DFT results

r²SCAN run on UNi2As2 in #129 (remark: the magnetic order is undecided) finished: largest atomic magnetic moment = 2.43 μB, saturation magnetization = 0.00 T, absolute spin polarisation at the Fermi level = 0.0 %, energy of the lowest non-ferromagnetic order relative to the ferromagnetic state = 0.0 meV per magnetic atom
r²SCAN run on Mg2HfNi2 in #107 (remark: the magnetic order is undecided) finished: largest atomic magnetic moment = 0.40 μB, saturation magnetization = 0.02 T, absolute spin polarisation at the Fermi level = 6 %, energy of the lowest non-ferromagnetic order relative to the ferromagnetic state = -0.3 meV per magnetic atom
r²SCAN run on GdNbB4 in P6/mmm finished: largest atomic magnetic moment = 7.00 μB, saturation magnetization = 1.29 T, absolute spin polarisation at the Fermi level = 12 %, energy of the lowest non-ferromagnetic order relative to the ferromagnetic state = 6 meV per magnetic atom
r²SCAN run on Zr2CoAg2 in #139 finished: largest atomic magnetic moment = 1.76 μB, saturation magnetization = 0.00 T, absolute spin polarisation at the Fermi level = 0.0 %, energy of the lowest non-ferromagnetic order relative to the ferromagnetic state = -28 meV per magnetic atom